{"compound": "NdMn₄Cu₃O₁₂", "space_group": "Im-3, no. 204", "method": "PBE+U", "lattice parameter a [Å]": 7.457}
{"compound": "gamma-Si₃N₄", "method": "DFT (PBEsol)", "lattice parameter a [Å]": 7.740, "ρ_calc [g/cm³]": 4.019, "average nearest-neighbour interatomic distance [Å]": 1.805, "shortest bond length from Si to its first coordination sphere [Å]": 1.775, "longest Si bond length in the first coordination shell [Å]": 1.879, "experiment": "a = 7.738 Å (spinel-type high-pressure modification), density = 4.03 g/cm³ (γ, spinel)"}
{"compound": "rhodochrosite (MnCO3)", "space_group": "R-3c", "method": "DFT (PBEsol)", "lattice parameter a [Å]": 4.746, "c-axis lattice parameter [Å]": 15.40, "ρ_calc [g/cm³]": 3.813, "average nearest-neighbour interatomic distance [Å]": 1.468, "shortest bond length from Mn to its first coordination sphere [Å]": 2.165, "longest Mn bond length in the first coordination shell [Å]": 2.165, "experiment": "a = 4.771, c = 15.664 Å (calcite type), density = 3.7 g/cm³ (rhombohedral, single crystal)"}
{"compound": "PbGeCSi", "space_group": "P3m1, no. 156", "system": "-1.2% biaxial strain in the (0001) plane", "method": "DFT (PBEsol)", "lattice parameter a [Å]": 3.773, "c-axis lattice parameter [Å]": 12.59, "ρ_calc [g/cm³]": 6.850, "average nearest-neighbour interatomic distance [Å]": 2.208, "shortest bond length from C to its first coordination sphere [Å]": 1.875, "longest C bond length in the first coordination shell [Å]": 2.306}